Computed values

Compound  Symmetry  System  Method  Remark  Result
alpha-aluminum(III) oxide  R-3c, No. 167  interstitial copper atom complexed with a zinc-on-aluminum substitution, lowest-energy configuration for each charge state  r²SCAN  the supercell may bias an open shell's anisotropy; not checked against measurements  lowest principal value of the force dipole tensor at defect charge q = +1, Fermi level at the top of the valence band (positive when it dilates the crystal) 14.2 eV; median eigenvalue of Pij for q = +1 and EF = Ev (positive = lattice expansion) 18.6 eV; maximum principal elastic dipole, charge +1, EF − E_VBM = 0 (positive for expansion) 38.5 eV
layered hexagonal phase of AlN containing gallium at 16.7% and gadolinium at 16.7% of the cation sites, constrained to stay flat  -  stress-free, Al32Ga8Gd8N48 SQS supercell, one configuration  HSE06 on r²SCAN+rVV10 geometries  not checked against measurements  relative energy with respect to the wurtzite phase 288.4 meV per formula unit